| Crystal | Space group | System | Functional | Electron work function [eV] |
|---|---|---|---|---|
| tetragonal GaBaN(110) | P4/nmm, No. 129 | - | r²SCAN | 2.40 |
| orthorhombic CuIrY(210) | Pnma, No. 62 | - | r²SCAN+rVV10 | 3.88 |
| rhombohedral Ni3Ca(0001) | R-3m, No. 166 | - | r²SCAN | 2.74 |
| cubic CdTm3N(211) | Pm-3m, No. 221 | - | r²SCAN | 3.18 |
| rhombohedral Mo2VTi2(01-15) | R-3m, No. 166 | - | r²SCAN | 4.51 |
| tetragonal PbPd2BaAs(110) | P4/nmm, No. 129 | - | r²SCAN | 3.32 |
| monoclinic Co3USi2(001) | C2/m, No. 12 | - | GGA-PBEsol | 3.84 |
| orthorhombic Cr3GeC(130) | Cmcm, No. 63 | - | r²SCAN | 4.62 |
| orthorhombic Ga3ZnTh2(101) | Fmmm, No. 69 | - | r²SCAN+rVV10 | 3.54 |
| tetragonal InZr2Sc(112) | I4/mmm, No. 139 | - | r²SCAN+rVV10 | 4.04 |
| cubic RhNi3Si8(111) | Pm-3m, No. 221 | no spin | RPBE | 4.63 |
| monoclinic V3Zr2Si4(100) | P21/c, No. 14 | - | r²SCAN | 4.54 |
| orthorhombic Nb3PN(130) | Cmcm, No. 63 | - | r²SCAN | 3.76 |
| L12 CuPt3(111) | Pm-3m, No. 221 | - | r²SCAN+rVV10 | 5.51 |
| Hf3ZrN2 | C2/m | (100) surface | r²SCAN | 4.64 |
| Hf2Be2In | P4/mbm | (301) surface | r²SCAN | 3.95 |